Calculated properties

Calculations on scission of surface-bound CCCH2CH2CH(O)CO into surface-bound CCCH2CH2CHO and CO on Ir(100) with harmonic transition-state theory on r2SCAN+rVV10//rev-vdW-DF2 (remark: the same calculation in rev-vdW-DF2 missed its lab check on barriers) yield a log10 k_fwd (s⁻¹) at 200 °C of 7.7, a log10 k_fwd (s⁻¹) at 300 °C of 8.8, a log10 k_fwd (s⁻¹) at 400 °C of 9.6 and a 300 °C reverse rate constant per site at unit coverages, log10(k/s⁻¹) of -4.2.